Calculated properties

## Fm-3m SrO(100) on F-43m SiC(110)
r²SCAN+rVV10 results
work of separation: 0.984 J/m²
shortest distance across: 1.64 Å
interface dipole: -2.07 eV

## P63mc AlN(10-10) on I4/mmm Sr4As2O(001)
r²SCAN+rVV10 results
work of separation: 1.73 J/m²
shortest distance across: 2.46 Å
interface dipole: 1.74 eV

## P63/mmc Hf(10-11) on I-42m Cu2ZnSiTe4(001), fit 2
r²SCAN+rVV10 results
remark: this method failed a lab check: work of separation
work of separation: 2.40 J/m²

## orthorhombic AlGaN2(100) [wurtzite (11-20)]/rock-salt KF(100)
r²SCAN+rVV10 results
work of separation: 1.17 J/m²
shortest distance across: 2.00 Å
interface dipole: 5.28 eV

## Fm-3m Li3Sb(111) on P63/mmc MoTe2(0001)
r²SCAN+rVV10 results
work of separation: 0.389 J/m²
shortest distance across: 2.75 Å
interface dipole: -0.878 eV

## Fm-3m Ca(100) on Fm-3m Pt(100)
r²SCAN+rVV10 results
work of separation: 3.79 J/m²
shortest distance across: 2.88 Å
contact potential: -2.95 eV

## C15 LuIr2(111)/hexagonal HfB2(0001), lattice match 3
r²SCAN+rVV10 results
work of separation: 6.26 J/m²
shortest distance across: 2.32 Å
contact potential: -2.24 eV

## Fm-3m Cs2TeBr6(100) on Fd-3m Co3O4(100)
r²SCAN+rVV10 results
work of separation: 0.623 J/m²
shortest distance across: 2.34 Å
interface dipole: -1.77 eV

## tetragonal CaMoO4(101)/hexagonal ZnO(10-10)
r²SCAN+rVV10 results
work of separation: 0.945 J/m²
shortest distance across: 2.00 Å
interface dipole: -1.16 eV

## perovskite KMgH3(110)/cubic ZnSe(110)
r²SCAN+rVV10 results
work of separation: 0.972 J/m²
shortest distance across: 1.70 Å
interface dipole: -1.60 eV

## Fm-3m Pd(110) on Fd-3m Mg2GeO4(110)
r²SCAN+rVV10 results
remark: this method failed a lab check: work of separation
work of separation: 1.79 J/m²

## monoclinic As2Se3(010)/antiperovskite Sr3BiN(110)
r²SCAN+rVV10 results
work of separation: 0.946 J/m²
shortest distance across: 1.75 Å
interface dipole: 2.25 eV